With DFT (LDA), we obtain for intermetallic Ag3IrAu2 (P4/mmm) (remark: doubtful: it includes the strain energy of another functional's geometry) a ΔE_f of 0.18 eV/atom.